ZrO2 in the tetragonal P42/nmc phase with 6.25% gadolinium and 6.25% tantalum substitution on the cation sublattice, fully relaxed Zr28Gd2Ta2O64 supercell, one special quasi-random structure / r²SCAN (remark: not checked against measurements) / mean optical permittivity: 5.04
stepped H-covered Si(001)-(2×1) with SB steps of the nonrebonded type, reaction SiHCl(g) + H* → SiH2Cl* (insertion in a surface bond) at a surface Si atom at a step's edge, 4.73 nm² surface cell / transition-state theory on ωB97M-V//r2SCAN+rVV10 (remark: not checked against measurements) / log10 of the rate constant of crossing the barrier in s⁻¹ (from the adsorbed state, 800 °C): 11.3 / log10 of the rate constant of crossing the barrier in s⁻¹ (from the adsorbed state, 1000 °C): 11.5